First-principles data

4H-silicon carbide, Be_{Si}-B_{C} pair, 4H polytype, charge -2, spin 1/2, on the hexagonal site of Si and the quasi-cubic site of C, about Cs symmetry, nucleus: C with 3 Si at 1.84 to 1.85 Å and 1 Be at 1.85 Å, 3.11 Å from the atom with the most spin, mean of 2 alike; r²SCAN on HSE06 geometries (remark: in a test radical the isotropic part was over 25% off the all-electron value); isotropic ¹³C hyperfine coupling a: 19.1 MHz; axial ¹³C hyperfine coupling b (A∥ = a + 2b): 4.13 MHz
C (carbon) in Fd3̄m, cubic, V_{C}-Ge_{C} pair, charge +1, spin 1/2, about C2h symmetry, nucleus: C with 4 C at 1.51 to 1.55 Å, 1.51 Å from the atom with the most spin, mean of 4 alike; r²SCAN on HSE06 geometries (remark: in a test radical the isotropic part was over 25% off the all-electron value); isotropic ¹³C hyperfine coupling a: -6.76 MHz; axial ¹³C hyperfine coupling b (A∥ = a + 2b): 1.85 MHz